At the PBE0-D3(BJ)/SMD//B3LYP-D4 with no outer waters and a literature proton hydration energy level, the solution-phase equilibrium [Ce(C₂H₆O₇P₂)(H₂O)₆]⁺ ⇄ [Ce(C₂H₅O₇P₂)(H₂O)₆] + H⁺ (solvent: water) (ligand, in any protonation state: 1-hydroxyethane-1,1-diphosphonate) (remark: the same calculation in ωB97M-V/SMD missed its lab check; the method's mean absolute error on like measurements is 4.1 log units) shows a pKa at 25 °C of 3.6. At the ωB97M-V/SMD//B3LYP-D4 with no outer waters and a literature proton hydration energy level, the acid–base equilibrium [Cr(C₂H₄NO₂)(H₂O)₄]²⁺ ⇌ H⁺ + [Cr(C₂H₄NO₂)(OH)(H₂O)₃]⁺ in aqueous medium (ligand, in any protonation state: glycinate) (remark: this method missed its lab check; the method's mean absolute error on like measurements is 4.1 log units) shows a pKa at 25 °C of -0.7 and a standard Gibbs energy of reaction at 25 °C of -3.9 kJ/mol.